Computed values

At the CHGNet 0.3.0 (machine-learned potential) level, the cobalt aluminide(010) surface [C2/m] (5.8-Å-thick slab) shows a surface energy per unit area of 1.80 J/m^2. At the DFT (PBEsol) level, the (001) face of ferrite (iron) (7.1-Å-thick slab) (remark: doubtful: it includes the strain energy of another functional's geometry) shows a surface energy per unit area of 3.23 J/m^2. As measured, Fe (Im-3m) has a mean surface energy of 1.95 J/m². According to DFT (PBE), the (100) surface of SnGe [Fmmm] (5.5 Å film) has a surface energy per unit area of 0.39 J/m^2. At the r2SCAN meta-GGA level, the AuCu3-type YIn$_3$(111) surface (10.7-Å-thick slab) (remark: doubtful: it includes the strain energy of another functional's geometry) shows a surface energy per unit area of 0.76 J/m^2. According to AM05, the nickel monosilicide(010) surface [Pmmn] (6.5-Å-thick slab) has a surface energy per unit area of 2.14 J/m^2. At the DFT (PBE) level, the Ta$_2$AsP(010) surface [Imm2] (10.2-Å-thick slab) (remark: doubtful: it includes the strain energy of another functional's geometry) shows a surface energy per unit area of 2.62 J/m^2. According to r2SCAN+D3(BJ), the Cu$_2$Al$_3$(10$\bar{1}$1) surface [R$\bar{3}$m] (9.8-Å-thick slab) (remark: doubtful: it includes the strain energy of another functional's geometry) has a surface energy per unit area of 1.47 J/m^2. According to MACE-MPA-0 (machine-learned potential), the (111) surface of vacancy-ordered double perovskite Rb2TeCl6 [Fm-3m] (6.1 Å film) has a surface energy per unit area of 0.08 J/m^2. At the PET-OMat-S (machine-learned potential) level, the RuRh(11$\bar{2}$0) surface [R$\bar{3}$m] (5.3-Å-thick slab) shows a surface energy per unit area of 2.62 J/m^2. At the DFT (PBEsol) level, the (11-20) surface of PbSiGe2 [R3m] (6.3 Å film) shows a surface energy per unit area of 0.66 J/m^2. At the MACE-MPA-0 (machine-learned potential) level, the (11-20) surface of InGa4P3As2 [R3m] (7.9 Å film) shows a surface energy per unit area of 0.58 J/m^2. According to PET-MAD-S 1.6 (machine-learned potential), the TaCu(11$\bar{2}$0) surface [R$\bar{3}$m] (5.5-Å-thick slab) has a surface energy per unit area of 1.97 J/m^2. According to r2SCAN meta-GGA, the Al$_3$NPSb(010) surface [Cm] (3.6-Å-thick slab) has a surface energy per unit area of 0.47 J/m^2. At the DFT (PBE) level, the GaAlPSb(11$\bar{2}$0) surface [R3m] (8.3-Å-thick slab) shows a surface energy per unit area of 0.49 J/m^2. According to PBEsol+D3(BJ), the (100) surface of BiSbSe3 [Pnma] (11.6 Å film) (remark: doubtful: it includes the strain energy of another functional's geometry) has a surface energy per unit area of 0.42 J/m^2. At the PET-OMat-S (machine-learned potential) level, the beta-strontium disilicide(110) surface [I4$_1$/amd] (6.2-Å-thick slab) shows a surface energy per unit area of 0.65 J/m^2.